Simulation summary

r²SCAN+rVV10 predicts that the band of the Hf-N stretch of N bonded to two C and Hf (mixed with the rock of CH3 bonded to N; symmetric N-C stretch of CH3 bonded to N; the higher in wavenumber of 2 such; one mode per cell) at the reacting site before the step O-H* + O-Hf(C5H5)(NMe2)2* → (O)2Hf(C5H5)(NMe2)* + HNMe2 (earlier: HfCp(NMe2)3 binds at O-H and loses NMe2 as HNMe2) on amorphous SiO2 with 4.1 OH per nm² (1.5 nm² cell) (remark: such values missed their lab check in r2SCAN+rVV10; one small patch, and a learned potential made the glass) has a wave number (harmonic) of 552 cm-1 and a harmonic wavenumber with deuterium substituted for hydrogen of 488 cm-1.